## Hf<sub>2</sub>Ti<sub>3</sub>C<sub>4</sub> [C2/m]
r²SCAN results
net magnetic moment μ: 0.0 μB per atom

## Cs3OsO6 [P63/mmc]
HSE results
calculated smallest valence-to-conduction band separation at the same k-point: 2.47 eV

## Cs<sub>2</sub>ErGaBr<sub>6</sub> [P2<sub>1</sub>/c]
r²SCAN+rVV10 results
V/N: 37 A^3/atom

## LiYTeS [R3m]
AFQMC on cohesion (with the RPA's size correction) results
AFQMC cohesive energy: 4.67 eV per atom
proportion of the cohesion energy arising from correlation effects: 30 %